First-principles data

* monoclinic indium gallium aluminum arsenide (In$_2$GaAl$_3$As$_6$) (space group C2/m, No. 12): PBE+D4 N(E) within ~0.4 eV of E$_F$ 0.385 states/eV per atom
* ZrPt3Si4 (space group Pm), neutral Zr vacancy, 32-atom cell: DFT (r2SCAN) N(E) within ~0.4 eV of E$_F$ 0.390 states/eV per atom
* NiSi2 (space group Fm-3m), Pt substituting for Ni, 1 in 8: DFT (r2SCAN) N(E) within ~0.4 eV of E$_F$ 0.265 states/eV per atom
* Zr3TaC4 (space group R-3m), neutral Zr vacancy (site 2 of 2), 32-atom cell: SCAN N(E) within ~0.4 eV of E$_F$ 0.269 states/eV per atom
* hexagonal tin germanide (SnGe$_3$) (space group P6$_3$mc, No. 186), Sn$_{\mathrm{i}}^{0}$, 32-atom cell: TPSS N(E) within ~0.4 eV of E$_F$ 0.221 states/eV per atom
* cubic lanthanum boride (LaB$_6$) (space group Pm$\bar{3}$m, No. 221), La$_{\mathrm{i}}^{0}$, 28-atom cell: DFT (LDA) N(E) within ~0.4 eV of E$_F$ 0.204 states/eV per atom
* kotulskite (PdTe) (space group P6$_3$/mmc, No. 194), Au$_{\mathrm{Pd}}$, 1 in 16: WC N(E) within ~0.4 eV of E$_F$ 0.508 states/eV per atom
* tetragonal Rh-Cu-Al compound RhCuAl$_2$ (space group P4/mmm, No. 123): DFT (r2SCAN) N(E) within ~0.4 eV of E$_F$ 0.301 states/eV per atom